Pb4S3Se in P21/m, (010) surface, 6.3 Å film | LDA (remark: doubtful: it includes the strain energy of another functional's geometry) | surface energy: 0.56 J/m²
Co3Ni2O8 in C2/m, neutral O vacancy (next to 3 Co), 26-atom cell | HSE06 | net spin moment of the cell: 8 μB | largest spin moment on one atom: 1.835 μB
Cd3Zn5Te8 in Pmm2, Cl substituting for Te (site 5 of 6), 1 in 16 | HSE06 | calculated widest gap near the Fermi level: 1.542 eV | calculated gap between filled and empty levels: 0.000 eV
HfLi2Na2O4 (001) surface in C2/m, 6.1 Å film | r²SCAN | ionization potential: 4.39 eV
LaCN2F in Cmcm, (100) surface, 3.8 Å film | HSE06 (remark: doubtful) | calculated smallest direct gap: 4.393 eV
3R-silver indium oxide, Hf-on-Ag substitution (HfAg), 1 in 7 | SOGGA11 (remark: doubtful) | net spin moment of the cell: 0.420 μB | largest spin moment on one atom: 0.127 μB
GaAl3P2Sb2 in Cm | TASK | calculated widest gap near the Fermi level: 1.258 eV | calculated gap between filled and empty levels: 1.258 eV
Zn4AuHf (11-20) surface in P6/mmm, 4.3 Å film | HSE06 (remark: doubtful: it includes the strain energy of another functional's geometry) | surface energy: 1.12 J/m²